Calculated properties

low-density amorphous InGaZnO4 (5.24 g/cm³), O atom (bonded to 1 In and 3 Zn; to 2 In and 2 Zn without the defect; 2.95 Å from the defect) at interstitial H (charge -1; as H on metal; nearest metals Zn at 1.7 Å, Zn at 1.8 Å, Ga at 3.3 Å, In at 3.5 Å and In at 3.6 Å) by r2SCAN (remark: such values missed their lab check; a learned potential made the glass; usually not the lowest form at this charge; includes a lasting rearrangement of the glass) -> nuclear quadrupole coupling constant C_Q of ¹⁷O 3.13 MHz, EFG asymmetry parameter η 0.89